Simulation summary

1. CaTi2O5 (Pnma), no spin: DFT (r2SCAN) calculated density 4.16 g/cm^3, cohesion energy 6.56 eV/atom
2. orthorhombic Mg<sub>3</sub>MoN<sub>4</sub> (Pmn2<sub>1</sub>): DFT (r2SCAN) calculated density 3.65 g/cm^3, decomposition energy ΔE<sub>d</sub> (compound minus competing phases) -82 meV/atom, cohesion energy 4.74 eV/atom
3. orthorhombic BNiO<sub>4</sub>Y (Pnma): r2SCAN+U calculated density 4.99 g/cm^3, decomposition energy ΔE<sub>d</sub> (compound minus competing phases) 54 meV/atom
4. monoclinic Ni<sub>2</sub>O<sub>5</sub>Sc<sub>2</sub> (P2<sub>1</sub>/c): r2SCAN+U calculated density 5.20 g/cm^3, decomposition energy ΔE<sub>d</sub> (compound minus competing phases) 56 meV/atom
5. La3NbS5 (P63/m): r2SCAN+rVV10 calculated density 4.83 g/cm^3, decomposition energy ΔE<sub>d</sub> (compound minus competing phases) 223 meV/atom, cohesion energy 5.91 eV/atom, density of states at the Fermi energy 0.18 per eV per atom
6. tetragonal B<sub>3</sub>Fe<sub>5</sub>Mn (P4/mbm): DFT (r2SCAN) calculated density 7.27 g/cm^3, decomposition energy ΔE<sub>d</sub> (compound minus competing phases) 28 meV/atom, cohesion energy 5.25 eV/atom, density of states at the Fermi energy 0.47 per eV per atom
7. monoclinic CoInO<sub>5</sub>Te (P2<sub>1</sub>/c): r2SCAN+U+rVV10 calculated density 6.60 g/cm^3, decomposition energy ΔE<sub>d</sub> (compound minus competing phases) 29 meV/atom
8. cubic LuOs<sub>2</sub>Sn (Fm-3m): DFT (r2SCAN) calculated density 16.11 g/cm^3, cohesion energy 5.96 eV/atom, density of states at the Fermi energy 0.984 per eV per atom